First-principles data

Crystal, Case, Method, Remark, Result
heterostructure of monolayer MoS₂ on polar monolayer CuInP₂Se₆, "2×2 on 1×1 supercell, polar layer strained to match, polarization pointing away from MoS₂, which sits on the Cu-free side", r²SCAN+rVV10, not checked against measurements, "interlayer binding energy per unit area 16.43 meV/Å²; vertical separation between the closest atomic planes of neighboring layers 3.400 angstrom; electrostatic potential jump across the slab, top minus bottom vacuum -0.454 V; charge transfer in electrons from the polar layer to MoS₂ 2.69 ×10¹² cm⁻²"
6L-MoSe₂ in the AbA-BcB-AbA-BcB-AbA-BcB configuration, "anion positions in capital letters, lowest atomic plane first", LDA, not checked against measurements; the LDA lacks long-range dispersion, Eb per interface 12.82 meV/Å²
bilayer of WSSe (Se-W-S from the bottom) on MoSe2 sliding from AbA BcB to AbA CaC stacking, "stacking sequence read from the bottom up, capital letters denote anions, lattice-matched by strain", LDA, not checked against measurements; the LDA lacks long-range dispersion, interlayer binding energy for AbA CaC stacking 12.57 meV/Å²
5-layer stack of WS2 in AbA BcB CaC BcB CaC stacking, "anion positions in capital letters, lowest atomic plane first", r²SCAN+rVV10, not checked against measurements, Eb per interface 22.31 meV/Å²
a parallel bilayer of PtS2 on GaS sliding from AbbA BcA to AbbA CaB stacking, "sites lettered from the bottom, anions in capitals, strained to a common lattice", optB86b-vdW, not checked against measurements; sensitive to the choice of valence shells, interlayer binding energy (in AbbA BcA stacking) 20.78 meV/Å²; sliding barrier (out of AbbA BcA stacking) 19.25 meV per unit cell; sliding barrier per area (out of AbbA BcA stacking) 1.746 meV/Å²; sliding barrier (out of AbbA CaB stacking) 15.68 meV per unit cell; peak interlayer shear stress (out of AbbA BcA stacking) 426 MPa
4-layer stack of H-MoTe2 in AbA BcB AbA BcB stacking, "anion positions in capital letters, lowest atomic plane first", r²SCAN+rVV10, not checked against measurements, Eb per interface 21.57 meV/Å²; ΔV (top vacuum − bottom vacuum) -51.6 mV; 2D sheet polarization normal to the plane (positive toward the top) -0.457 pC/m
a bilayer of GaSe-type Ga2SSe (Se-Ga-Ga-S from the bottom) on H-MoTe2 sliding from AbA BaaB to AbA CbbC stacking, "sites lettered from the bottom, anions in capitals, strained to a common lattice", optB86b-vdW, not checked against measurements; sensitive to the choice of valence shells, interlayer binding energy (in AbA BaaB stacking) 21.92 meV/Å²; sliding barrier (out of AbA BaaB stacking) 23.15 meV per unit cell; sliding barrier per area (out of AbA BaaB stacking) 2.066 meV/Å²; sliding barrier (out of AbA CbbC stacking) 7.29 meV per unit cell; peak interlayer shear stress (out of AbA BaaB stacking) 423 MPa
5-layer stack of MoS2 in AbA CaC AbA BcB CaC stacking, "anion positions in capital letters, lowest atomic plane first", r²SCAN+rVV10, not checked against measurements, Eb per interface 22.13 meV/Å²
a 5-layer stack of BN in Ab Ca Ab Bc Cb stacking, "sites lettered from the bottom, anions in capitals", r²SCAN+rVV10, not checked against measurements, Eb per interface 21.48 meV/Å²; ΔV (top vacuum − bottom vacuum) 128.6 mV; 2D sheet polarization normal to the plane (positive toward the top) 1.139 pC/m
van der Waals stack of 5 WSe₂ monolayers arranged as AbA CaC AbA CaC AbA, "anion positions in capital letters, lowest atomic plane first", r²SCAN+rVV10, not checked against measurements, Eb per interface 21.87 meV/Å²
"sliding α-In₂Se₃ vdW bilayer (outer cation planes fourfold coordinated, initial stacking AbBcA BaCcB, final stacking AbBcA CbAaC)", "biaxial strain ε = -2%, site order: bottom to top, uppercase = anion", optB86b-vdW, "not checked against measurements; a layer's own planes slip at some shifts, so it may keep its form only by symmetry; sensitive to the choice of valence shells", interlayer binding energy per unit area 20.16 meV/Å²; peak shear stress between the layers 334 MPa
4-layer stack of InSe in AbbA BccB CbbC BaaB stacking, "anion positions in capital letters, lowest atomic plane first", LDA, not checked against measurements; the LDA lacks long-range dispersion, Eb per interface 10.07 meV/Å²
parallel bilayer of WSi2N4 sliding from AbBcBbA BcCaCcB to AbBcBbA CaAbAaC stacking, "anion positions in capital letters, lowest atomic plane first", rev-vdW-DF2, not checked against measurements; sensitive to the choice of valence shells, interlayer binding energy per unit area 23.34 meV/Å²; interlayer sliding barrier 11.60 meV per unit cell; areal sliding energy barrier 1.583 meV/Å²; peak shear stress between the layers 472 MPa
"stack of α-In2Se3-type Ga2Se3 (fourfold side down), α-In2Se3-type Ga2Se3 (fourfold side down) and α-In2Se3-type Ga2Se3 (fourfold side up) (bottom to top) in AbBcA BcCaB CbAaC stacking", "anion positions in capital letters, lowest atomic plane first", optB86b-vdW, "not checked against measurements; rough, as the gap is nearly or fully closed", Eb per interface 20.34 meV/Å²; ΔV (top vacuum − bottom vacuum) -825.2 mV; 2D sheet polarization normal to the plane (positive toward the top) -7.306 pC/m
a parallel bilayer of PtSe2 on SnS2 sliding from AbC AbC to AbC BcA stacking, "sites lettered from the bottom, anions in capitals, strained to a common lattice", optB86b-vdW, not checked against measurements; sensitive to the choice of valence shells, interlayer binding energy (in AbC AbC stacking) 21.79 meV/Å²; sliding barrier (out of AbC AbC stacking) 23.50 meV per unit cell; sliding barrier per area (out of AbC AbC stacking) 1.993 meV/Å²; sliding barrier (out of AbC BcA stacking) 22.75 meV per unit cell; peak interlayer shear stress (out of AbC AbC stacking) 497 MPa
antiparallel bilayer of SnS2 on GaSe sliding from AbbA BaC to AbbA CbA stacking, "stacking sequence read from the bottom up, capital letters denote anions, lattice-matched by strain", optB86b-vdW, not checked against measurements; sensitive to the choice of valence shells, interlayer binding energy (in AbbA CbA stacking) 19.63 meV/Å²; sliding barrier (out of AbbA CbA stacking) 18.94 meV per unit cell; sliding barrier per area (out of AbbA CbA stacking) 1.579 meV/Å²; sliding barrier (out of AbbA BaC stacking) 14.99 meV per unit cell; peak interlayer shear stress (out of AbbA CbA stacking) 365 MPa
single-layer AlTe with a GaSe-type structure stacked on polar single-layer α-In₂Se₃, "1×1 on 1×1 cells, the polar layer strained to fit, the polar layer's dipole towards GaSe-type AlTe, which lies on its fourfold side", optB86b-vdW, not checked against measurements, "interlayer binding energy per unit area 19.18 meV/Å²; vertical separation between the closest atomic planes of neighboring layers 3.160 angstrom; electrostatic potential jump across the slab, top minus bottom vacuum 1.310 V"
bilayer of MoSSe (S-Mo-Se from the bottom) on MoSe2 sliding from AbA BaB to AbA CbC stacking, "stacking sequence read from the bottom up, capital letters denote anions, lattice-matched by strain", r²SCAN+rVV10, not checked against measurements, interlayer binding energy for AbA BaB stacking 21.70 meV/Å²; energy barrier along the sliding pathway from the AbA BaB-stacked structure 21.60 meV per unit cell; interlayer slip barrier per unit area from the AbA BaB-stacked structure 2.337 meV/Å²; E_barrier (sliding from AbA CbC) 6.71 meV per unit cell; peak shear stress τ_peak for interlayer slip from AbA BaB stacking 523 MPa
an antiparallel bilayer of SnS2 sliding from AbC AcB to AbC BaC stacking, "at -2% biaxial strain, sites lettered from the bottom, anions in capitals", optB86b-vdW, not checked against measurements; sensitive to the choice of valence shells, interlayer binding energy per unit area 20.09 meV/Å²; interlayer sliding barrier 16.32 meV per unit cell; areal sliding energy barrier 1.458 meV/Å²; peak shear stress between the layers 356 MPa
bilayer of H-MoSTe (S-Mo-Te from the bottom) on MoSe2 sliding from AbA BaB to AbA CbC stacking, "stacking sequence read from the bottom up, capital letters denote anions, lattice-matched by strain", rev-vdW-DF2, not checked against measurements; sensitive to the choice of valence shells, interlayer binding energy for AbA BaB stacking 22.63 meV/Å²; energy barrier along the sliding pathway from the AbA BaB-stacked structure 19.31 meV per unit cell; interlayer slip barrier per unit area from the AbA BaB-stacked structure 2.026 meV/Å²; E_barrier (sliding from AbA CbC) 11.77 meV per unit cell; peak shear stress τ_peak for interlayer slip from AbA BaB stacking 472 MPa
heterostructure of monolayer HfS₂ on polar monolayer CuInP₂S₆, "√3×√3/1×1 supercell, twist angle 30°, polar layer strained to match, its polarization pointing away from HfS₂, which is on its Cu-free side", r²SCAN+rVV10, not checked against measurements, "interlayer binding energy per unit area 15.53 meV/Å²; vertical separation between the closest atomic planes of neighboring layers 3.110 angstrom; electrostatic potential jump across the slab, top minus bottom vacuum -0.526 V; charge transfer in electrons from the polar layer to HfS₂ 1.03 ×10¹² cm⁻²"
single-layer GaS on top of polar single-layer α-In₂Se₃, "(2×2)/(√3×√3)R30° supercell, polar layer strained to match, polarization pointing away from GaS on its octahedral side", optB86b-vdW, not checked against measurements, "interlayer binding energy per unit area 15.81 meV/Å²; vertical separation between the closest atomic planes of neighboring layers 3.340 angstrom; electrostatic potential jump across the slab, top minus bottom vacuum -0.983 V"
a 3-layer stack of MoSi2N4 in AbBcBbA BcCaCcB CbBaBbC stacking, "sites lettered from the bottom, anions in capitals", LDA, not checked against measurements; the LDA lacks long-range dispersion, Eb per interface 10.51 meV/Å²
bilayer PtSe₂ in antiparallel alignment as it slides from the AbC AcB to the AbC BaC configuration, "biaxial strain ε = +2%, site order: bottom to top, uppercase = anion", rev-vdW-DF2, not checked against measurements; sensitive to the choice of valence shells, interlayer binding energy per unit area 22.94 meV/Å²; interlayer sliding barrier 33.30 meV per unit cell; areal sliding energy barrier 2.681 meV/Å²; peak shear stress between the layers 620 MPa